Calculated properties

Formula  Space group  System  Theory  Remark  Calculated electronic band gap [eV]  observed
NV<sub>2</sub>Zn(11-20) surface  R-3m  thickness t = 8.6 Å  HSE06 hybrid DFT  -  0.0  -
FeMn<sub>2</sub>Ni<sub>2</sub>Pd  P4mm  -  r2SCAN meta-GGA  -  0.0  -
In<sub>2</sub>La<sub>3</sub>Zn(110) surface  P4/mmm  thickness t = 5.3 Å  HSE06 hybrid DFT  -  0.0  -
ordered BaIn<sub>0.5</sub>Ga<sub>0.5</sub>Bi  Pm  -  MN15  -  1.5  -
orthorhombic GeS  Pnma  -  PBE0@PBE  doubtful: the k-mesh, or the interpolation on it, may be too coarse  2.4  band gap 1.7 eV (orthorhombic distorted rocksalt)
Hf<sub>3</sub>S<sub>2</sub>SeTe<sub>3</sub>  R3  two-dimensional (2D) nanosheet, 1 ML  HSE06+D3(BJ)  -  0.5  -
ordered Sn<sub>0.2</sub>Ge<sub>0.8</sub>Se<sub>0.3</sub>S<sub>0.3</sub>Te<sub>0.4</sub>  Amm2  -  HSE06 hybrid DFT  -  0.5  -
CoU  I2<sub>1</sub>3  -  HSE06 hybrid DFT  -  0.2  -
Pt<sub>3</sub>Sb<sub>2</sub>(010) surface  Ibam  thickness t = 11.0 Å  HSE06 hybrid DFT  -  0.0  -
Bi<sub>4</sub>U<sub>3</sub>Y  Pm-3m  -  r2SCAN meta-GGA  -  0.0  -
NOSc<sub>2</sub>  C2/c  -  WC  -  0.0  -
LaNb2O6  C2/m  -  PBEsol+DMFT  -  0.0  -